Simulation summary

Crystal	Case	Functional	Remark	Result
tetragonal strontium titanate	vacancy–magnesium defect pair (VO–MgTi), charge 0, on the O site with 2 Ti at 1.96 Å and 4 Sr at 2.76 Å, atom: Ti with 5 O at 1.78 to 1.94 Å, 2.1 Å from the defect	HSE06 ΔSCF on r2SCAN geometries	such values missed their lab check, which had only other elements	ΔBE(Ti 2p) vs. defect-free bulk -0.37 eV
amorphous HfO$_2$/amorphous SiO$_2$ stack sandwiched between TiN(001) electrodes with 1.7 additional oxygen atoms/nm²	Ti atom (bonded to 5 N at 1.99 to 2.16 Å and 1 F at 2.25 Å; bonded to the added F; in the electrode's outer plane against the amorphous HfO2) at F on O's site (2.1 Å into the amorphous HfO2 from the electrode's outer plane) in a stack	PBEsol ΔSCF on r2SCAN geometries	atoms' shifts narrowly missed their lab check; one small model of the interface; the stack has a lower, rebuilt form	Ti 2p BE shift vs. the same atom without the defect -0.23 eV; contribution of initial-state effects to the titanium 2p XPS shift compared with the same atom without the defect -0.25 eV; core-hole screening contribution to the Ti 2p shift with respect to the same atom in the absence of the defect 0.02 eV
TiN(001)/a-Al$_2$O$_3$/TiN(001) MIM structure with 5.2 added oxygen atoms per nm²	Ti atom (bonded to 5 O at 1.75 to 2.18 Å and 1 N at 2.06 Å; bonded to the added O; 1.9 Å into the amorphous Al2O3 from the electrode's outer plane) at interstitial O (1.7 Å into the amorphous Al2O3 from the electrode's outer plane) in a stack	r2SCAN ΔSCF	atoms' shifts narrowly missed their lab check; one small model of the interface; the stack has a lower, rebuilt form; includes a wider rearrangement of the stack; atoms move off their sites; a final state screened by an electron from the metal, up to 1 eV under the poorly screened one	Ti 2p BE shift vs. the same atom without the defect 0.47 eV
amorphous HfO$_2$ film with TiN(001) top and bottom electrodes	Ti atom (bonded to 6 N at 2.08 to 2.22 Å; bonded to the added N; in the electrode's outer plane) at interstitial N (2.2 Å into the amorphous HfO2 from the electrode's outer plane) in a stack	PBEsol ΔSCF on r2SCAN geometries	atoms' shifts narrowly missed their lab check; one small model of the interface; the stack has a lower, rebuilt form; includes a wider rearrangement of the stack	Ti 2p BE shift vs. the same atom without the defect 0.18 eV; contribution of initial-state effects to the titanium 2p XPS shift compared with the same atom without the defect 0.13 eV; core-hole screening contribution to the Ti 2p shift with respect to the same atom in the absence of the defect 0.05 eV
rutile titanium dioxide	platinum dopant on a titanium site (PtTi), charge 0, atom: Ti with 6 O at 1.93 to 1.98 Å, 3.6 Å from the defect	PBEsol ΔSCF on r2SCAN geometries	such values missed their lab check, which had only other elements	ΔBE(Ti 2p) vs. defect-free bulk -0.09 eV
TiN(001)/a-SiO$_2$/TiN(001) MIM structure with 1.7 added oxygen atoms per nm²	Ti atom (bonded to 5 N at 1.98 to 2.25 Å and 1 Si at 2.98 Å; 2.2 Å from the defect's centre; in the electrode's outer plane) at an O vacancy (2.0 Å into the amorphous SiO2 from the electrode's outer plane) in a stack	LAK ΔSCF on r2SCAN geometries	atoms' shifts narrowly missed their lab check; one small model of the interface	Ti 2p BE shift vs. the same atom without the defect -0.15 eV
m-zirconia	fluorine–titanium defect pair (F$_{\mathrm{i}}$–Ti$_{\mathrm{Zr}}$), charge -1, atom: Ti with 7 O at 1.86 to 2.56 Å, part of the defect	r2SCAN ΔSCF	such values missed their lab check, which had only other elements	Ti 2p binding energy minus that of titanium substituting for zirconium in charge state 0 -0.29 eV; Ti 2p initial-state CLS vs. Ti_Zr (q = 0) -0.33 eV; final-state component of the Ti 2p CLS (vs. Ti_Zr with q = 0) 0.04 eV
TiN(111)/orthorhombic Hf$_{0.5}$Zr$_{0.5}$O$_2$/TiN(111) stack with 5.6 additional O atoms per nm²	Ti atom (bonded to 2 N at 2.07 Å, 3 O at 2.07 to 2.29 Å and 1 F at 2.22 Å; bonded to the added F; in the electrode's outer plane that the polarization points towards) at F on N's site (1.0 Å into the electrode from the electrode's outer plane that the polarization points towards) in a stack	r2SCAN ΔSCF	atoms' shifts narrowly missed their lab check; one small model of the interface; the oxide has a head-to-head domain wall	Ti 2p BE shift vs. the same atom without the defect -0.32 eV